Simulation summary

## NiP2O6 (nickel metaphosphate) (space group No. 15)
r2SCAN+U results
free path beyond which half of the heat is carried at 300 K by the Boltzmann equation in r2SCAN+U: 19.4 nm
share of the heat-carrying phonons' scattering that is by four-phonon collisions at 300 K by the Boltzmann equation in r2SCAN+U: 23.9 %

## In2Y2Se5(11-20) surface (space group No. 156)
r2SCAN+rVV10 results
surface energy: 0.6 J/m²

## olivine-type MgCaGeO4
r2SCAN+rVV10 results
formation energy: -2.7 eV per atom

## In4Mg7La3 (space group No. 71)
Meep, on r2SCAN+rVV10 results
contrast of the mask's dense lines: 93.9 %
mask's difference in best focus between two pitches: 18.9 nm

## CrB-type YSi (space group Cmcm), (010) surface
r2SCAN meta-GGA results
surface energy: 1.1 J/m²

## chalcopyrite silver gallium telluride
HSEsol results
formation energy: -0.4 eV per atom
observed: formation enthalpy = -119.6 kJ/mol, or -0.3099 eV/atom (298 K, EMF)

## Zn2SrAs2 (space group No. 164)
r2SCAN meta-GGA results
density: 5.47 g/cm³
energy above competing phases: -91 meV/atom
cohesive energy: 2.91 eV/atom

## BeCdSi2As4 (space group I-4)
HSE06 hybrid DFT results
calculated least direct gap: 1.84 eV